With r2SCAN, we obtain for an O atom (bonded to 1 In, 1 Ga and 1 Zn; 2.89 Å from the defect) at interstitial H (charge +1; as a hydroxyl; nearest metals Zn at 2.4 Å, Zn at 2.4 Å, In at 2.5 Å, Ga at 2.6 Å and Ga at 2.9 Å) in amorphous InGaZnO4 (cooled at 3 K/ps) (remark: such values missed their lab check; a learned potential made the glass; includes a lasting rearrangement of the glass) a quadrupole coupling C_Q of ¹⁷O of 3.48 MHz and a field-gradient asymmetry η of 0.55.